formula, case, functional, remark, mean bond distance of the stretching bonds [Å]
α-cristobalite SiO2(101) with 4.9 single silanols per nm², "band of the Hf-O stretch of OH bonded to Hf (mixed with the bend of OH bonded to Hf; the 2nd highest in wavenumber of 3 such; one mode per cell) at the reacting site after the step O-HfCl(OH)2* + H2O → O-Hf(OH)3* + HCl (earlier: HfCl4 binds at O-H and loses Cl as HCl, then H2O replaces the grafted group's Cl with OH, releasing HCl (twice)), 1.6 nm² cell", PBEsol, the product may have lower forms, 1.993